Calculated properties

wurtzite Al0.67Sc0.33N with Be on 6.25% of the cation sites and compensating vacancies on 2.08% of the N sites, stress-free, one quasi-random Al29Sc16Be3N47 cell
functional: PBEsol
c-axis longitudinal acoustic velocity with piezoelectric stiffening: 8.41 km s⁻¹

corundum (aluminum(III) oxide), P(O) defect, charge -1, atom: P with 4 Al at 2.09 to 2.16 Å, part of the defect
functional: r2SCAN ΔSCF
remark: such values missed their lab check, which had only other elements
P 2p core-level binding energy shift relative to substitutional P on the Al site in charge state +2: -11.24 eV
initial-state contribution to the P 2p core-level shift relative to substitutional P on the Al site in charge state +2: -11.11 eV
final-state screening term in ΔE_B(P 2p) relative to P_Al(q = +2): -0.13 eV